Calculated properties

compound & case & theory & remark & result \\
\hline
initially clean W(110) carrying 14.2 O per square nanometre & one impact of a neutral 25 eV Ar atom, incident along the normal, aimed at a point 0.1 Å from the highest W atom, on a line that passes 1.59 Å from O 1.2 Å above the top and 1.61 Å from O 1.2 Å above the top, slab at 0 K, at the moment of the greatest force on the projectile & r2SCAN molecular dynamics & one trajectory, not a mean & force F exerted on the projectile 50.6 eV/Å; projectile–nearest W distance 1.66 Å; signed depth of the projectile from the uppermost host atom (positive downward) -1.61 Å; projectile kinetic energy Ek 0.73 eV \\
rearranged amorphous Si3N4 with F and NH & one impact of a neutral 50 eV Ar atom, incident at 55° from the normal, on a line that passes 0.90 Å from H 0.7 Å above the top and 0.89 Å from N at the top, slab at 0 K, at the moment of the greatest force on the projectile & r2SCAN molecular dynamics & one trajectory, not a mean; a learned potential made the glass & force F exerted on the projectile 30.5 eV/Å; projectile–nearest N distance 1.61 Å; signed depth of the projectile from the uppermost host atom (positive downward) -0.13 Å; projectile kinetic energy Ek 30.42 eV \\
chlorinated m-HfO2(-111) with 2.3 terminal Cl and 6.9 bridging Cl per nm² & one impact of a neutral 50 eV Ar atom, incident along the normal, aimed at a point 0.1 Å from the middle of the widest gap between the top atoms, on a line that passes 0.14 Å from O 0.6 Å below the top and 1.89 Å from Hf 0.1 Å below the top, slab at 0 K, at the moment of the greatest force on the projectile & r2SCAN molecular dynamics & one trajectory, not a mean & force F exerted on the projectile 31.2 eV/Å; projectile–nearest O distance 1.44 Å; projectile kinetic energy Ek 23.16 eV \\